Within HSE06 on r2SCAN geometries, a Zn atom (bonded to 4 O; 3.85 Å from the defect) at an O vacancy (charge +2; the missing O was bonded to 1 In, 1 Ga and 1 Zn; nearest metals Ga at 2.1 Å, Zn at 2.1 Å, In at 2.5 Å, Ga at 3.0 Å and Zn at 3.4 Å) in amorphous form of InGaZnO4 (remark: such values missed their lab check; a learned potential made the glass) is found to have a quadrupole coupling C_Q of ⁶⁷Zn of 19.7 MHz.